gaseous RhCp(CO)(PF3) (name: carbonyl(cyclopentadienyl)(trifluorophosphine)rhodium) was studied in ωB97X-D3(BJ), where its smallest rhodium–carbon internuclear separation (central atom to ligand) equals 1.862 Å, its longest center-to-ligand Rh–C distance equals 2.291 Å, its interatomic distance d(Rh-P) equals 2.125 Å, its C–Rh–Cg angle (Cg = Cp ring centroid) equals 135 deg, its ∠C–Rh–P equals 91 deg and its ∠Cp–Rh–P equals 134 deg.

gaseous Rh(EtCp)(cod) (cod: 1,5-cyclooctadiene) was studied in PBE0-D3(BJ), where its minimum Rh–C distance between the central atom and the ligands equals 2.096 Å, its longest Rh-C bond length from the central atom to a ligand equals 2.284 Å, its intrinsic atomic orbital (IAO) charge on the central Rh equals 0.72 e and its atoms-in-molecules (AIM) charge of the central Rh equals 0.48 e.